Computed values

Sc2Rh5P2 (P4/mmm), neutral Sc-on-P antisite, 36-atom cell / DFT-r2SCAN / mean radial displacement of the defect's first coordination shell (positive outward) 0.144 Å / maximum displacement of a host atom from its unrelaxed position 0.837 Å
FeCoAl (P3m1), Al_Co⁰ center (14-fold site), 36-atom host supercell / DFT-r2SCAN / mean radial displacement of the defect's first coordination shell (positive outward) 0.037 Å / maximum displacement of a host atom from its unrelaxed position 0.169 Å
TiHg₂Cd (P4/mmm), Ti_Hg⁰ center, 32-atom host supercell / DFT-r2SCAN / mean radial displacement of the defect's first coordination shell (positive outward) -0.064 Å / maximum displacement of a host atom from its unrelaxed position 0.113 Å
ZrRuAu₂ (P4/mmm), Au_Ru⁰ center, 32-atom host supercell / DFT-r2SCAN / mean radial displacement of the defect's first coordination shell (positive outward) 0.053 Å / maximum displacement of a host atom from its unrelaxed position 0.124 Å
Co₉Se₈ (I4/mmm), V_Co⁰ center (7-fold site), 34-atom host supercell / DFT-PBEsol / mean radial displacement of the defect's first coordination shell (positive outward) -0.014 Å / maximum displacement of a host atom from its unrelaxed position 0.057 Å
ScIn₄AlN₆ (C2), V_N⁰ center (next to 3 In and 1 Sc), 36-atom host supercell / DFT-HSE06 / mean radial displacement of the defect's first coordination shell (positive outward) -0.075 Å / maximum displacement of a host atom from its unrelaxed position 0.178 Å
CrV2WN4 (P-6m2), neutral V vacancy, 32-atom cell / DFT-r2SCAN (remark: doubtful) / mean radial displacement of the defect's first coordination shell (positive outward) 0.065 Å / maximum displacement of a host atom from its unrelaxed position 0.144 Å
CrGa₄ (Im3̄m), V_Cr⁰ center, 25-atom host supercell / DFT-r2SCAN / mean radial displacement of the defect's first coordination shell (positive outward) -0.069 Å / maximum displacement of a host atom from its unrelaxed position 0.097 Å
ScNiNO (Pmmm), V_O⁰ center, 32-atom host supercell / DFT-r2SCAN / mean radial displacement of the defect's first coordination shell (positive outward) -0.023 Å / maximum displacement of a host atom from its unrelaxed position 0.077 Å
Sr3Zn11 (C2/m), neutral Zn vacancy (site 3 of 4), 28-atom cell / DFT-r2SCAN / mean radial displacement of the defect's first coordination shell (positive outward) 0.105 Å / maximum displacement of a host atom from its unrelaxed position 0.320 Å
Ba₅AuAg₄ (P4/mmm), Ba_Au⁰ center, 40-atom host supercell / DFT-r2SCAN / mean radial displacement of the defect's first coordination shell (positive outward) 0.238 Å / maximum displacement of a host atom from its unrelaxed position 0.285 Å
Ta2WV3C6 (C2/m), neutral V vacancy (site 1 of 2), 24-atom cell / DFT-r2SCAN / mean radial displacement of the defect's first coordination shell (positive outward) 0.029 Å / maximum displacement of a host atom from its unrelaxed position 0.110 Å